Simulation summary

compound & theory & remark & result \\
\hline
P-6m2 NbN(10-10) on Fm-3m ThN(100) & r²SCAN+rVV10 & - & work of interfacial separation 2.61 J m⁻²; shortest interatomic distance across the interface 2.43 angstrom; ΔΦ (NbN relative to ThN) 3.32 eV \\
film of antiperovskite Ti3AlN(111) on hexagonal Ba4Ta2O9(0001) & r²SCAN+rVV10 with HSE06 band edges & this method failed a lab check: a barrier's change between two metals on one substrate & Schottky barrier height for electrons 4.72 eV; Schottky barrier height for holes 0.88 eV \\
film of orthorhombic PtSi(101) on monoclinic LaTaO4(100) & r²SCAN+rVV10 with HSE06 band edges & this method failed a lab check: a barrier's change between two metals on one substrate & Schottky barrier height for electrons 2.27 eV; Schottky barrier height for holes 2.73 eV \\
Fm-3m HfO2(111), distorted by relaxation, on Fm-3m Ir(111) & r²SCAN+rVV10 & it rests on a soft mode; an idealized interface; this method failed its lab check & inverse interface capacitance 1/C_i (ions relaxed) 0.7 m²/F; interface contribution to EOT (relaxed ions) 0.2 angstrom \\
rhombohedral SrSn2As2(0001) on a L12 NbRh3(111) substrate & r²SCAN+rVV10 & - & work of interfacial separation 2.05 J m⁻²; shortest interatomic distance across the interface 2.53 angstrom; ΔΦ (SrSn2As2 relative to NbRh3) -1.37 eV \\
interface of GaAs0.9375P0.0625 with Al0.6875Ga0.3125As, coherently strained to (001)-oriented GaAs & HSE06 + SOC & - & conduction band offset ΔE_c (positive if lower in GaAs0.9375P0.0625) 0.223 eV; valence band offset ΔE_v (positive if lower in Al0.6875Ga0.3125As) 0.377 eV; computed energy gap of GaAs0.9375P0.0625 1.354 eV; computed energy gap of Al0.6875Ga0.3125As 1.954 eV \\
Ta(110) deposited on MoN(10−11) (δ-MoN structure) & r²SCAN+rVV10 & this method failed its lab check & work of separation (WoS) 4.72 J m⁻²; effective work of adhesion min(W_sep, 2γ_metal) 4.72 J m⁻²; wetting angle θ 50 degrees \\
I41md TaP(001) on Pnma Sb2Se3(100) & r²SCAN+rVV10 with HSE06 band edges & this method failed a lab check: a barrier's change between two metals on one substrate & Schottky barrier height for electrons 0.80 eV; Schottky barrier height for holes 0.54 eV \\
monoclinic MgWO4(010) on a tetragonal SrMoO4(101) substrate & r²SCAN+rVV10 & - & work of interfacial separation 0.74 J m⁻²; shortest interatomic distance across the interface 2.08 angstrom; interfacial dipole shift 1.06 eV \\
orthorhombic YF3(010) with a hexagonal NaO(10-10) overlayer & r²SCAN+rVV10 with HSE06 band edges & - & valence band offset ΔE_v (positive if lower in YF3) 4.65 eV; conduction band offset ΔE_c (positive if lower in YF3) -1.68 eV \\
tetragonal Nb5Si3(101) on a monoclinic Nb2O5(100) substrate & r²SCAN+rVV10 & - & shortest interatomic distance across the interface 2.09 angstrom; interfacial dipole shift -1.29 eV \\
GaN–a-Zr0.8Mg0.2O1.54N0.17 interface & r²SCAN with hybrid band edges & a learned potential made the glass & valence band offset (hole barrier) 0.615 eV \\
Fm-3m CoSi2(110) on Ia-3 Lu2O3(110) & r²SCAN+rVV10 with HSE06 band edges & this method failed a lab check: a barrier's change between two metals on one substrate & Schottky barrier height for electrons 2.17 eV; Schottky barrier height for holes 3.55 eV \\
CdSe(000-1)–Zr2Si interface & DFT (r2SCAN) & - & specific interface energy γ_i -0.17 J m⁻² \\
foordite SnNb2O6(11-1) with a tetragonal Bi2O2Se(103) overlayer & r²SCAN+rVV10 with HSE06 band edges & - & valence band offset ΔE_v (positive if lower in SnNb2O6) -0.26 eV \\
rhombohedral Bi3Se4(0001) on a β-W(111) substrate & r²SCAN+rVV10 & - & work of interfacial separation 3.39 J m⁻²; shortest interatomic distance across the interface 2.52 angstrom; ΔΦ (Bi3Se4 relative to W) 0.00 eV \\
hexagonal NaO(10-10) on a cubic RbCaF3(110) substrate & r²SCAN+rVV10 & - & work of interfacial separation 1.47 J m⁻²; shortest interatomic distance across the interface 2.07 angstrom; interfacial dipole shift -1.71 eV \\
SiO2(001) (P4_12_12) on a cubic TaN(100) substrate & r²SCAN+rVV10 & an idealized interface; this method failed its lab check & inverse interface capacitance 1/C_i (ions relaxed) -1.0 m²/F; interface contribution to EOT (relaxed ions) -0.3 angstrom \\
cubic RuAl(110) on a tetragonal AlInP2(112) [zincblende (110)] substrate & r²SCAN+rVV10 & - & shortest interatomic distance across the interface 2.28 angstrom; interfacial dipole shift 0.25 eV \\
tetragonal MnIr(112) on an orthorhombic Bi2SiO5(110) substrate & r²SCAN+rVV10 & - & shortest interatomic distance across the interface 1.83 angstrom; interfacial dipole shift 0.80 eV \\
hexagonal Hf(0001) on a rhombohedral Ga2O3(0001) substrate & r²SCAN+rVV10 & - & shortest interatomic distance across the interface 2.01 angstrom; interfacial dipole shift 0.99 eV \\
cubic YSe(100) on a cubic V3Sb(110) substrate & r²SCAN+rVV10 & - & work of interfacial separation 2.57 J m⁻²; shortest interatomic distance across the interface 2.45 angstrom; ΔΦ (YSe relative to V3Sb) -1.09 eV \\
β-In0.25Ga1.75O3/β-Al0.25In0.25Ga1.5O3 on β-In0.25Ga1.75O3(−201) & a dielectric-dependent hybrid + SOC & - & conduction band offset ΔE_c (positive if lower in β-In0.25Ga1.75O3) 0.145 eV; computed energy gap of β-In0.25Ga1.75O3 4.757 eV; computed energy gap of β-Al0.25In0.25Ga1.5O3 4.881 eV \\
YScO3/Ba0.5Sr0.5GeO3 on SrTiO3(001) & a dielectric-dependent hybrid + SOC & - & valence band offset ΔE_v (positive if lower in Ba0.5Sr0.5GeO3) -0.227 eV; computed energy gap of YScO3 6.835 eV; computed energy gap of Ba0.5Sr0.5GeO3 1.416 eV \\
interface of CdTe with Zn0.125Cd0.875Te, coherently strained to (110)-oriented CdTe & HSE06 + SOC & - & conduction band offset ΔE_c (positive if lower in CdTe) -0.002 eV; valence band offset ΔE_v (positive if lower in Zn0.125Cd0.875Te) -0.020 eV; computed energy gap of CdTe 1.266 eV; computed energy gap of Zn0.125Cd0.875Te 1.245 eV \\
diamond(110)–ErBi interface & r²SCAN with HSE06 band edges & this method failed its lab check; 4f levels left out & Schottky barrier height for electrons 4.13 eV; Schottky barrier height for holes 1.16 eV \\
cubic InAs(110) on a tetragonal AlInAs2(112) [zincblende (110)] substrate, coincidence cell 2 & r²SCAN+rVV10 & - & work of separation (WoS) 1.52 J m⁻²; shortest interatomic distance across the interface 2.45 angstrom; potential step due to the interface dipole -0.08 eV \\
PtSn on 4H-SiC(000-1) & r²SCAN with HSE06 band edges & this method failed its lab check & Schottky barrier height for electrons 1.12 eV; Schottky barrier height for holes 2.01 eV \\
Si(001)–ReSi interface, with Ti segregation & DFT (r2SCAN) & - & specific interface energy γ_i 1.00 J m⁻² \\
tetragonal Pb2ZrTiO6(110) [perovskite (100)] on a monoclinic Li3TaO4(001) substrate & r²SCAN+rVV10 & - & work of interfacial separation 2.40 J m⁻²; shortest interatomic distance across the interface 2.00 angstrom; interfacial dipole shift -0.69 eV \\
cubic AlAs(110) on a tetragonal CuInS2(110) substrate & r²SCAN+rVV10 & - & work of separation (WoS) 1.69 J m⁻²; shortest interatomic distance across the interface 2.29 angstrom; potential step due to the interface dipole 0.01 eV \\
antifluorite Na2O(110) on a tetragonal CdZnTe2(100) [zincblende (110)] substrate & r²SCAN+rVV10 & - & work of interfacial separation 0.63 J m⁻²; shortest interatomic distance across the interface 1.87 angstrom; interfacial dipole shift -1.82 eV \\